DFT results

Formula	Symmetry	Functional	Remark	Result
RbAlP2S7	C2	r²SCAN+rVV10	-	gap slope with pressure -25.7 meV/GPa; calculated gap slope with log volume 0.56 eV; calculated least direct gap slope with log volume 0.56 eV; hydrostatic bulk modulus 21.6 GPa
InCu₃Sr₂	Fmmm, No. 69	r²SCAN	-	interband ε2 (0.5 eV) 85; interband ε2 (0.75 eV) 40; interband ε2 (1 eV) 23; interband ε2 (1.25 eV) 24; interband ε2 (1.5 eV) 21; interband ε2 (2 eV) 7.2
AmTeO₅	P-1, No. 2	r²SCAN	-	mean electron mass 31.00 electron masses
CdKRbBr₄	P2₁/m, No. 11	HSE06	-	calculated band gap 4.39 eV
NiLa₂N₂	I4/mmm, No. 139	r²SCAN	-	bulk modulus 118 GPa
Ba₆SbS₂Cl₃	C2/m, No. 12	r²SCAN+rVV10	-	electrons per atom (filled shells, Ba 5p) 5.9; band centre from the Fermi level (filled shells, Ba 5p) -14.79 eV; electrons per atom (filled shells, Sb 5s) 1.8; band centre from the Fermi level (filled shells, Sb 5s) -8.91 eV; electrons per atom (filled shells, Sb 5p) 5.0; band centre from the Fermi level (filled shells, Sb 5p) -2.11 eV
Cr5SiB2	I4/mcm	r²SCAN	metallic, and in good metals electrons carry most of the heat	bulk over shear modulus 1.03; longitudinal sound speed 7.84 km/s; transverse sound speed 5.10 km/s; mean sound speed 5.60 km/s; Debye temperature 762 K; minimum lattice thermal conductivity 2.1 W/(m K)
MoSi2	Pnma	r²SCAN	-	interband ε2 (0.5 eV) 8.1; interband ε2 (0.75 eV) 4.7; interband ε2 (1 eV) 5.0; interband ε2 (1.25 eV) 6.3; interband ε2 (1.5 eV) 6.9; interband ε2 (2 eV) 7.8
CoCuSe₄	P2₁/c, No. 14	r²SCAN	-	resistivity times mean free path along worst axis 33.1 ×10⁻¹⁶ Ω m²; spin polarisation of current 43 %
SnPd₄Mn₃	I4/mmm, No. 139	r²SCAN	-	states at the Fermi level 0.31 per eV per atom
CePd2Zn3	P6/mmm	r²SCAN	-	interband ε2 (0.5 eV) 74; interband ε2 (0.75 eV) 36; interband ε2 (1 eV) 27; interband ε2 (1.25 eV) 20; interband ε2 (1.5 eV) 16; interband ε2 (2 eV) 11
SnHfFe₂O₆	P1, No. 1	r²SCAN+U	-	electrons per atom (filled shells, Sn 5p) 0.9; band centre from the valence band top (filled shells, Sn 5p) -5.82 eV; electrons per atom (filled shells, O 2p) 5.1; band centre from the valence band top (filled shells, O 2p) -4.14 eV
Ir₃TaLa₂	R-3m, No. 166	r²SCAN	-	unscreened plasma energy of free electrons 4.83 eV; least unscreened plasma energy over polarisations 4.62 eV; lowest plasmon 14.15 eV; sunlight absorbed by an opaque piece 44 %; daylight through a 10 nm film 19 %; width of hyperbolic range 0.00 eV
Ni₇Hf₃	P-1, No. 2	r²SCAN	-	states at Fermi level with spin-orbit coupling 0.60 per eV per atom; cohesive energy with spin-orbit coupling 5.47 eV/atom
ScZrZnIn	Pmmm	r²SCAN	-	states at the Fermi level per eV per atom of its element (Sc 3d) 0.67; states at the Fermi level per eV per atom of its element (Zr 4d) 0.62; states at the Fermi level per eV per atom of its element (Zn 3d) 0.009; states at the Fermi level per eV per atom of its element (In 5s) 0.004; states at the Fermi level per eV per atom of its element (In 5p) 0.22
Ba10Al3Ge7	P63/mcm	r²SCAN	-	mean Bader charge (Ba) 1.15 e; mean Bader charge (Al) 1.04 e; mean Bader charge (Ge) -2.07 e